First-principles data

Crystal; Symmetry; System; Theory; Remark; Surface energy σ [J m-2]
Heusler AlPd₂Sc; Fm3̄m, cubic; (110)-oriented surface, 8.9 Å film; PET-MAD-S 1.6 (machine-learned potential); -; 1.38
AsIn₂P; Cm, monoclinic; (010)-oriented surface, 4.2 Å film; HSE12; doubtful: it includes the strain energy of another functional's geometry; 0.50
CeCuOTe; P4/nmm, tetragonal; (100)-oriented surface, 6.0 Å film; SevenNet-l3i5 (machine-learned potential); -; 0.46
AgBa₂Sr; Pnma, orthorhombic; (100)-oriented surface, 4.2 Å film; MACE-MPA-0 (machine-learned potential); -; 0.32
In₂Sn₅; Immm, orthorhombic; (100)-oriented surface, 5.0 Å film; GAM; doubtful: it includes the strain energy of another functional's geometry; 0.26
CuSr₂; I4/mmm, tetragonal; (101)-oriented surface, 11.0 Å film; DFT-r2SCAN; -; 0.52
Pt₄V; I4/m, tetragonal; (110)-oriented surface, 13.0 Å film; rMS-RPBEl; doubtful: it includes the strain energy of another functional's geometry; 2.37
CuPt₂; I4/mmm, tetragonal; (001)-oriented surface, 11.2 Å film; HSE12; doubtful: it includes the strain energy of another functional's geometry; 1.98
Al₃La₃Si; Imm2, orthorhombic; (010)-oriented surface, 4.4 Å film; DFT-HSE06; doubtful: it includes the strain energy of another functional's geometry; 1.13
NbPt₂; Immm, orthorhombic; (110)-oriented surface, 4.6 Å film; DFT-HSE06; doubtful: it includes the strain energy of another functional's geometry; 1.91
Ni3In4; C2/m; (110) surface, 3.9 Å film; DFT-PBEsol; -; 1.21
CrGeMnV; F4̄3m, cubic; (110)-oriented surface, 6.1 Å film; MACE-MPA-0 (machine-learned potential); -; 1.91
TiVInC; P63mc; (11-20) surface, 4.6 Å film; r²SCAN+rVV10; -; 2.40
Nb₄W₃; R3̄m, rhombohedral; (0001)-oriented surface, 13.0 Å film; DFT-r2SCAN; -; 3.32
F₈SrY₂; C2, monoclinic; (001)-oriented surface, 15.4 Å film; r²SCAN+SOC; doubtful: it includes the strain energy of another functional's geometry; 0.63
Al₅AsP₂Sb₂; Imm2, orthorhombic; (100)-oriented surface, 6.1 Å film; PBEsol+D3; doubtful: it includes the strain energy of another functional's geometry; 0.98